Simulation summary

VWPt2 [Cmmm, no. 65] | r2SCAN | resistivity ρ at 300 K 21 μΩ cm
CdCuAg4 [C2/m, no. 12] | MS-B86bl (remark: doubtful: it includes the strain energy of another functional's geometry) | formation enthalpy 0.0 eV atom⁻¹
BaSr [P63/mmc] | HSE06 (remark: doubtful: it includes the strain energy of another functional's geometry) | formation enthalpy 0.0 eV atom⁻¹
Sr3Mg2Cu2As4 [P-3m1, no. 164] | HSE06 | calculated minimum direct energy gap 1.234 eV
Hg4SeTe3 [Amm2] | r2SCAN (remark: without LO-TO splitting) | highest optical phonon frequency at Γ 149 cm-1
HfPdZn4 [P6/mmm, no. 191] | MS2 (remark: doubtful: it includes the strain energy of another functional's geometry) | formation enthalpy -0.3 eV atom⁻¹
ScGaZnO4 [R3m, no. 160], biaxially strained by +1.5% in the (0001) plane, cell otherwise fixed | PBEsol | E(ε) − E(0) 6.280 meV atom⁻¹ | average of the two in-plane principal stresses (tension taken as positive) 5.769 GPa
Ta2Mo2CN3 [Pmm2] | r2SCAN | λe-ph 0.663 | electron mean free path at room temperature 4.696 nm
BaPtBiO6 [P312, no. 149], +0.5% [11-20] uniaxial strain | r2SCAN | average transverse strain -0.203 %
AlB5N6 [P3m1], +0.75% biaxial strain in the (0001) plane | r2SCAN | minimum optical phonon frequency ω_min at the Γ point (imaginary modes negative) 164.2 cm-1 | average lattice thermal conductivity at room temperature 185.8 W/m-K | phonon thermal conductivity perpendicular to the c-axis at room temperature 237.2 W/m-K | average κL at room temperature (isotopically pure) 229.5 W/m-K
SrHN [I4mm, no. 107] | PBEsol+D3(BJ) | electron effective mass m* 0.29 mₑ
In2Al5P3As4 [R3m, no. 160], -4.5% [0001] uniaxial strain | r2SCAN | average transverse strain 1.022 %
CaAu5 [F-43m, no. 216] | TPSS (remark: doubtful: it includes the strain energy of another functional's geometry) | formation enthalpy -0.4 eV atom⁻¹
Co2FeSi [Fm-3m], +2.25% biaxial strain in the (001) plane, other dimensions held | HSE06 | calculated bandgap 0.0 eV
V6RhSi [Pm-3] | PET-OMAD-S (machine-learned potential) | cell volume per atom 13 Å3/atom
Ta2TiCo9 [P-3m1, no. 164], ε_biax = -3% in the (0001) plane | r2SCAN | minimum optical phonon frequency ω_min at the Γ point (imaginary modes negative) 114.1 cm-1
ordered W0.75Mo0.25 [Pmm2, no. 25] | r2SCAN | formation enthalpy 0.1 eV atom⁻¹
HfZrTiSe6 [P312, no. 149] | BEEF-vdW | bulk modulus K 21 GPa
Ra2YMoO6 [Fm-3m, no. 225] | GAM | Poisson's ratio (Voigt–Reuss–Hill average) 0.261 | speed of sound (longitudinal, polycrystalline) 5.379 km s⁻¹ | isotropic aggregate VS 3.060 km s⁻¹ | Debye temperature (elastic) 403.5 K
ordered Sc0.25Al0.75N [Amm2, no. 38], at 4 GPa | HSE06 | calculated bandgap 4.1 eV
Pt2CuZn [P4/mmm, no. 123] | MACE-MPA-0 (machine-learned potential) | bulk modulus K 170 GPa
SbP3S2Se4 [Cm, no. 8] | r2SCAN+D3(BJ) | calculated bandgap 0.3 eV
wurtzite InP [P63mc], +1.5% shear strain between [11-20] and [0001] | Vashishta (force field) | E(ε) − E(0) 0.542 meV atom⁻¹ | tangential stress 0.434 GPa
Ga3PO7 [R3m, no. 160] | PBEsol | calculated bandgap 3.4 eV